HfS2 (Fd-3m), -2% biaxial strain in the (111) plane
functional: PBE0@PBE
calculated VBM–CBM gap: 2.04 eV
expt.: HfS2 (P-3m1): band gap = 1.96 eV (n-type)

Mn4S2TeSe (P-6m2)
functional: DFT (PBEsol)
remark: not the ground state
highest spin magnetic moment among all atomic sites: 3.516 Bohr magnetons

Rh5Ni (P-6m2)
functional: TPSS
formation enthalpy: 0.07 eV per atom

Cs2NaAlCl6 (Fm-3m), -3% biaxial strain in the (001) plane, other dimensions held
functional: PBE0@PBE
calculated VBM–CBM gap: 6.48 eV

Fe4Se3Te (Pmm2), -1% biaxial strain in the (001) plane
functional: DFT (PBEsol)
cell volume per atom: 15.2 Å^3/atom

Li2PdIn (F-43m)
functional: revPBE
cell volume per atom: 16.9 Å^3/atom

orthorhombic GeS
functional: GW (G0W0@PBEsol)
calculated VBM–CBM gap: 1.40 eV
expt.: band gap = 1.8 eV (orthorhombic)

NaCuHfN2 (P-4m2)
functional: DFT (PBEsol)
calculated VBM–CBM gap: 0.37 eV

Pb2FeNbO6 (P4/mmm), +1.5% biaxial strain in the (100) plane
functional: LDA (VWN)
DOS near EF (about ±0.2 eV): 0.317 states/eV per atom
spin polarisation near the Fermi level: -47.91 %
highest spin magnetic moment among all atomic sites: 2.930 Bohr magnetons
expt.: unstrained PbFe0.5Nb0.5O3 (alloy, rhombohedral perovskite, R3): ordered moment = 0.8 μB (polycrystal, for Fe, 77 K, neutron diffraction)

TaGe2 (I4/mmm), on the lattice of WGe2
functional: DFT (PBE)
DOS near EF (about ±0.2 eV): 0.265 states/eV per atom
average Fermi velocity: 8.110 10⁵ m/s

ErNbO4 (Cmmm)
functional: PBE0
highest spin magnetic moment among all atomic sites: 2.953 Bohr magnetons

LiDySe2 (R-3m)
functional: DFT (PBEsol)
ρ: 6.135 g/cm³
average nearest-neighbor distance: 2.800 Å
lattice parameter along the a axis: 4.008 Å
c lattice constant: 19.10 Å
mean bond length between the Dy site and its 6 nearest neighbours: 2.827 Å